bare α-Al2O3(1-102), recoil ejection of O from the surface, kick along the outward normal to the O atom, which has 3 O-Al bonds to the surface and is outermost, 1.22 nm² cell at 0 K by r2SCAN+rVV10 on r2SCAN geometries (remark: not checked against measurements) => single-point removal energy of neutral O with no geometry optimization 9.62 eV
the reaction RhO(Cp)* → RhO* + (Cp)* on Rh(211) by harmonic transition-state theory on r2SCAN+rVV10//rev-vdW-DF2 (remark: the same calculation in rev-vdW-DF2 missed its lab check on barriers; the saddle has no imaginary mode on a rigid slab; the slab's lower magnetic state isn't used) => log10 of the reverse rate constant in s⁻¹ at 300 °C, per site at unit coverages 9.8
NiSi2 [Fm-3m], substrate-free layer, 4.04 nm thick, parallel to the (111) plane, 39-atomic-layer slab, both surfaces Si-terminated, unrelaxed spacing of 0.78 Å to the subsurface Ni layer, T = 300 K, transport along [10-1] by PBEsol on rescaled r2SCAN geometries (remark: not checked against measurements) => ballistic conductance per unit width G/W 26.5 G₀/nm, Sharvin conductance per unit area 0.508 ×10¹⁵ S/m², (G_bal/A)/(G_bal/A)_bulk 0.869, conductivity relative to bulk at the same constant relaxation time 0.695
reaction RuO(EtCp)* → RuO* + (EtCp)* on Ru(0001) by harmonic transition-state theory on rev-vdW-DF2 (remark: this method missed its lab check on barriers; DFT didn't follow the whole path) => 200 °C forward rate constant, log10(k/s⁻¹) 1.3, 300 °C forward rate constant, log10(k/s⁻¹) 3.2, 400 °C forward rate constant, log10(k/s⁻¹) 4.5, log10 of the reverse rate constant in s⁻¹ at 300 °C, per site at unit coverages 1.3
amorphous SiO2 with 4.1 OH per nm², reaction OH* + BuSH → SBu* + H2O (BuSH = butanethiol), 1.45 nm² cell by r2SCAN+rVV10 (remark: one patch of a glass that a learned potential made; the slab has a lower form) => product-state length of the newly formed Si–S bond 2.12 angstrom
amorphous HfO2 with 6.7 OH per nm², reaction [C4H4N]* + HfCl4 → Cl* + [C4H4N]HfCl3 at a full inhibitor layer of pyrrole (bound by pyrrole + OH* → C4H4N* + H2O; 3.3 per nm²), 1.19 nm² cell, gas at 10 Pa by transition-state theory on HSE06-D3(BJ)//r2SCAN+rVV10 (remark: not checked against measurements; in the adsorbed product the ligand only bridges to the surface; one patch of a glass that a learned potential made; other bonds change too; with estimated vibrations) => activation energy from the local Arrhenius slope for gaseous product desorption at 250 °C 1.03 eV, common logarithm of k_des in s⁻¹ for the volatile product at 250 °C 9.4
a-InGaZnO4 obtained at a quenching rate of 270 K ps⁻¹, O atom (bonded to 2 In and 2 Ga; 3.72 Å from the defect) at interstitial H (charge -1; as a hydroxyl; nearest metals Ga at 2.5 Å, Zn at 2.6 Å, Zn at 2.7 Å, In at 2.7 Å and Zn at 2.8 Å) by r²SCAN (remark: not checked against measurements; a learned potential made the glass; it may ionize in a larger cell; metals trap two of the electrons, and in HSE06 such forms are almost never as stable as charge +1; includes a lasting rearrangement of the glass; without the cell's charged background, about 0.2 eV higher per unit of positive charge; with the core hole its sign may differ) => initial-state oxygen 1s core-electron binding energy minus its mean value in the film without defects 0.52 eV, initial-state O 1s core-level binding energy shift relative to the same atom in the defect-free structure -0.04 eV
gas-phase dissociative ionization e⁻ + Al(EtCp)Me2 → AlMe2⁺ + EtCp + 2 e⁻ by PBE0-D3(BJ)//ωB97X-D3(BJ) (remark: not checked against measurements) => 0 K thermochemical threshold energy 9.46 eV
Hf/N-terminated HfN(100) with additional Hf adatoms on top, periodic surface cell of 1.03 square nanometres by rev-vdW-DF2 (remark: not checked against measurements; lies above a mixture of thinner and denser layers in rev-vdW-DF2; the program warned about an electronic state) => integral formation energy per adsorbate at 10.7 nm⁻², Hf(s) reference 0.16 eV
isolated neutral Ar–Ar atom pair, lowest state identified, spin-unrestricted SCF by scalar-relativistic LDA (remark: unlike r2SCAN's) => difference between the numbers of majority- and minority-spin electrons at 1 Å 0.00, difference between the numbers of majority- and minority-spin electrons at 1.4 Å 0.00
gas-phase reaction Y(iBu)3 → YH(iBu)2 + Me2C=CH2 by CCSD(T)//PBE0-D3(BJ) (remark: not checked against measurements) => ΔH_rxn at 298 K 100.1 kJ/mol
[TaO(C6H4O2)(OH)2(H2O)]- in aqueous media, distorted octahedral, singlet, ligand bound by 2 phenolic O; ligand, in any protonation state: catecholate by B3LYP-D4/C-PCM with no outer waters => bond length from Ta to the ligand's phenolic O 2.074 Å, Ta–O(oxido) bond length 1.782 angstrom, Ta–OH bond length 1.978 angstrom, Ta–O(H2O) bond length 2.492 angstrom